{"compound": "orthorhombic Pd3Au3Sn2", "space_group": "Pmm2", "system": "-1.6% biaxial strain in the (001) plane", "method": "DFT-r2SCAN", "a-axis lattice constant [Å]": 4.620, "b-axis length [Å]": 5.862, "c lattice constant [Å]": 5.121, "crystallographic density D_x [g cm⁻³]": 13.74, "average nearest-neighbor distance [Å]": 2.826, "shortest Pd–X distance (X in the first shell) [Å]": 2.784}
{"compound": "hexagonal PrMn9Bi5", "space_group": "P63/mmc", "method": "DFT-PBE", "a-axis lattice constant [Å]": 8.333, "c lattice constant [Å]": 11.21}
{"compound": "cubic Na3SbS4", "space_group": "I-43m", "system": "+2% uniaxial strain along [111]", "method": "DFT-PBEsol", "a-axis lattice constant [Å]": 7.108, "crystallographic density D_x [g cm⁻³]": 2.951, "average nearest-neighbor distance [Å]": 2.555, "shortest Na–X distance (X in the first shell) [Å]": 2.885, "longest Na bond length in the first coordination shell [Å]": 2.976, "average strain perpendicular to the loading direction [%]": -0.861, "expt.": "unstrained Na3SbS4 (cubic, I-43m): a = 7.191 Å"}
{"compound": "monoclinic ordered W0.5Mo0.5S1.5Se0.5", "space_group": "Cm", "system": "-1.5% biaxial strain in the (100) plane", "method": "PBE+D3(BJ)", "a-axis lattice constant [Å]": 24.61, "b-axis length [Å]": 3.138, "c lattice constant [Å]": 5.437, "crystallographic density D_x [g cm⁻³]": 7.214, "average nearest-neighbor distance [Å]": 2.414, "shortest W–X distance (X in the first shell) [Å]": 2.386}
{"compound": "rhombohedral Ti8C5", "space_group": "R-3m", "system": "+1.5% biaxial strain in the (0001) plane", "method": "DFT-PBEsol", "a-axis lattice constant [Å]": 6.166, "c lattice constant [Å]": 14.61, "crystallographic density D_x [g cm⁻³]": 4.589, "average nearest-neighbor distance [Å]": 2.109, "shortest Ti–X distance (X in the first shell) [Å]": 2.097, "longest Ti bond length in the first coordination shell [Å]": 2.167, "expt.": "unstrained Ti8C5 (trigonal ordered, R-3m): a = 6.115, c = 14.9 Å"}
{"compound": "rhombohedral ordered Ga0.5Al1.5O3", "space_group": "R3", "system": "+2% uniaxial strain along [0001]", "method": "DFT-PBEsol", "a-axis lattice constant [Å]": 4.816, "c lattice constant [Å]": 13.39, "crystallographic density D_x [g cm⁻³]": 4.567, "average nearest-neighbor distance [Å]": 1.879, "shortest Ga–X distance (X in the first shell) [Å]": 1.917, "longest Ga bond length in the first coordination shell [Å]": 2.101}
{"compound": "cubic Pb2FeBiO6", "space_group": "Fm-3m", "system": "at 2.5 GPa", "method": "DFT-PBEsol", "remark": "not the ground state", "a-axis lattice constant [Å]": 8.087, "crystallographic density D_x [g cm⁻³]": 9.738, "average nearest-neighbor distance [Å]": 2.087, "shortest Bi–X distance (X in the first shell) [Å]": 2.193, "longest Bi bond length in the first coordination shell [Å]": 2.193, "dilatation ΔV/V [%]": -1.828}
{"compound": "monoclinic IrNi3GeSi3", "space_group": "Pm", "system": "+1.5% biaxial strain in the (001) plane", "method": "DFT-PBEsol", "a-axis lattice constant [Å]": 5.304, "b-axis length [Å]": 3.441, "c lattice constant [Å]": 5.717, "crystallographic density D_x [g cm⁻³]": 8.358, "average nearest-neighbor distance [Å]": 2.327, "shortest Ge–X distance (X in the first shell) [Å]": 2.322}
{"compound": "trigonal CdSnSb2", "space_group": "P3m1", "system": "+1% uniaxial strain along [0001]", "method": "DFT-PBEsol", "a-axis lattice constant [Å]": 4.586, "c lattice constant [Å]": 7.544, "crystallographic density D_x [g cm⁻³]": 5.737, "average nearest-neighbor distance [Å]": 2.786, "shortest Cd–X distance (X in the first shell) [Å]": 2.725, "longest Cd bond length in the first coordination shell [Å]": 2.899}
{"compound": "orthorhombic Ti4CN3", "space_group": "Cmmm", "system": "+1% biaxial strain in the (100) plane", "method": "DFT-PBE", "a-axis lattice constant [Å]": 6.009, "b-axis length [Å]": 8.624, "c lattice constant [Å]": 3.044, "crystallographic density D_x [g cm⁻³]": 5.168, "average nearest-neighbor distance [Å]": 2.134, "shortest C–X distance (X in the first shell) [Å]": 2.129}
{"compound": "tetragonal Fe13Co3", "space_group": "P4/mmm", "method": "DFT-PBEsol", "a-axis lattice constant [Å]": 5.600, "c lattice constant [Å]": 5.595, "crystallographic density D_x [g cm⁻³]": 8.544, "average nearest-neighbor distance [Å]": 2.423}
{"compound": "Pt2Ni2GeSi3", "space_group": "Pm", "system": "+1.6% biaxial strain in the (001) plane", "method": "DFT-PBEsol", "a-axis lattice constant [Å]": 5.436, "b-axis length [Å]": 3.561, "c lattice constant [Å]": 5.752, "crystallographic density D_x [g cm⁻³]": 9.910, "average nearest-neighbor distance [Å]": 2.339, "shortest Pt–X distance (X in the first shell) [Å]": 2.414}
{"compound": "Ru2IrNi", "space_group": "P2/m", "system": "at 10 GPa", "method": "DFT-PBEsol", "a-axis lattice constant [Å]": 4.472, "b-axis length [Å]": 2.629, "c lattice constant [Å]": 4.519, "crystallographic density D_x [g cm⁻³]": 14.98, "average nearest-neighbor distance [Å]": 2.594, "shortest Ni–X distance (X in the first shell) [Å]": 2.594}
{"compound": "trigonal ordered Cd0.5Zn0.5Te", "space_group": "P3m1", "method": "DFT-PBEsol", "a-axis lattice constant [Å]": 4.410, "c lattice constant [Å]": 7.301, "crystallographic density D_x [g cm⁻³]": 5.846, "average nearest-neighbor distance [Å]": 2.673, "shortest interatomic distance involving Cd [Å]": 2.764}
{"compound": "monoclinic ZnSnF6", "space_group": "Pm", "system": "+1% biaxial strain in the (100) plane", "method": "PBE+D3(BJ)", "a-axis lattice constant [Å]": 4.179, "b-axis length [Å]": 5.721, "c lattice constant [Å]": 4.986, "crystallographic density D_x [g cm⁻³]": 4.583, "average nearest-neighbor distance [Å]": 1.952, "shortest Sn–X distance (X in the first shell) [Å]": 1.970}
{"compound": "trigonal Cu2AsBr", "space_group": "P3m1", "system": "+3% uniaxial strain along [11-20]", "method": "DFT-PBEsol", "a-axis lattice constant [Å]": 3.524, "c lattice constant [Å]": 7.232, "crystallographic density D_x [g cm⁻³]": 5.872, "average nearest-neighbor distance [Å]": 2.328, "shortest Cu–X distance (X in the first shell) [Å]": 2.251, "longest Cu bond length in the first coordination shell [Å]": 2.479}